Task: estimate the r2SCAN+rVV10 + spin-orbit coupling result for OH on As's site in free-standing monolayer arsenene (buckled honeycomb) (remark: such values missed their lab check).
Answer: (+/0) charge transition level above the VBM -0.49 eV, donor ionization energy (+/0) 2.29 eV, (+1/0) transition level referenced to vacuum -6.04 eV, acceptor ionization energy (0/-) 1.51 eV, (0/-) charge transition level below the CBM 0.29 eV and (0/-1) transition level referenced to vacuum -4.04 eV

Q: What does DD-RSH-CAM give for a germanium-on-indium substitution in indium aluminum phosphide (InAlP2) (P-4m2) (remark: a lower state may be missing; this method missed its lab check)?
A: The (+/0) charge transition level above the VBM is 1.96 eV and the donor ionization energy (+/0) is 0.41 eV.

Q: What does DD-r2SCAN give for an iron-on-gallium substitution neighboring a nitrogen monovacancy in gallium nitride (spin magnetic moments of 5 and 4 μB in charge states +3 and +2, respectively, metastable in charge state +3)?
A: The (3+/2+) charge transition level above the VBM is 0.13 eV and the (3+/2+) charge transition level below the CBM is 3.56 eV.

Q: What does DFT-r2SCAN give for a phosphorus-on-silicon substitution neighboring hydrogen at an interstitial site in quartz (silica) (P3221) (spin magnetic moments of 1 and 0 μB in charge states +1 and 0, respectively, metastable in charge state +1) (remark: one charge is never the lowest (negative U); this method missed its lab check)?
A: The (+/0) charge transition level above the VBM is 1.72 eV and the donor ionization energy (+/0) is 4.89 eV.

Task: estimate the DFT-r2SCAN result for a hafnium-on-silicon substitution neighboring a nitrogen monovacancy in β-silicon nitride (P63/m) (3-fold Si-coordinated N site, mean distance 1.73 Å, total magnetic moment 0 μB for q = +1 and 1 μB for q = 0) (remark: this method missed its lab check).
Answer: (+/0) charge transition level above the VBM 1.53 eV and donor ionization energy (+/0) 3.45 eV

Q: What does PBEsol on r2SCAN geometries give for tungsten interstitial in amorphous Si3N4 (average of the lowest-energy sites of the cells) (remark: not checked against measurements; a learned potential made the glass; the guest binds to a flaw of the glass in some cells; inside a band)?
A: The (4+/3+) charge transition level above the VBM is -0.06 eV.

Q: What does DD-RSH-CAM give for I on As's site in Ga7AlAs8 (F-43m) (an ordered alloy, on the 16e site with 1 Al + 3 Ga neighbours at a mean 2.45 Å) (remark: spin-orbit coupling matters here, and is left out)?
A: The (2+/0) charge transition level above the VBM is 1.44 eV and the (2+/0) charge transition level below the CBM is 0.27 eV.

Task: estimate the HISS result for Ti on Hf's site next to interstitial H in monoclinic HfO2 (P21/c) (net spin 1 μB at charge 0 and 0 μB at charge -1, in a metastable form at charge 0) (remark: one charge is never the lowest (negative U); this method missed its lab check).
Answer: acceptor ionization energy (0/-) 5.36 eV and (0/-) charge transition level below the CBM 1.22 eV

Q: What does DD-r2SCAN give for a nitrogen-on-oxygen substitution neighboring a zirconium-on-lanthanum substitution in hexagonal lanthanum oxide (lowest-energy configuration for each charge state) (remark: its two charges lie on unlike sites or axes; not checked against measurements)?
A: The (3+/0) charge transition level above the VBM is 2.47 eV, the pressure coefficient of the energy separation from the VBM up to the (+3/0) level is -15 meV/GPa and the d[EC − ε(+3/0)]/dP is 18 meV/GPa.

Q: What does r2SCAN+rVV10 give for adsorbed Ni atom (Ni_ad) on free-standing monolayer 1T-SnS2 (remark: at one charge the adatom has sunk in, nearly as a split interstitial; such values missed their lab check)?
A: The (2+/+) charge transition level above the VBM is -0.48 eV, the (2+/+) charge transition level below the CBM is 2.43 eV and the (+2/+1) transition level referenced to vacuum is -7.59 eV.

Task: estimate the DFT-HSE06 result for an aluminum-on-gallium substitution neighboring an oxygen monovacancy in monoclinic gallium oxide (O site: 3-fold Ga coordination, mean distance 1.91 Å, Ga site: 6-fold O coordination, mean distance 2.00 Å, net moment 1 μB (q = +1) and 0 μB (q = 0), metastable geometry for q = 0) (remark: one charge is never the lowest (negative U); the pair isn't bound at some charges).
Answer: (+/0) charge transition level above the VBM 2.79 eV and donor ionization energy (+/0) 1.41 eV

Task: estimate the DD-RSH-CAM result for Pd on B's site in Al7BN8 (Cm) (an ordered alloy) (remark: less sure for a partly filled d or f shell).
Answer: (+/0) charge transition level above the VBM 1.22 eV, donor ionization energy (+/0) 4.67 eV, acceptor ionization energy (0/-) 2.26 eV, (0/-) charge transition level below the CBM 3.63 eV, (-/2-) charge transition level above the VBM 3.35 eV and (-/2-) charge transition level below the CBM 2.55 eV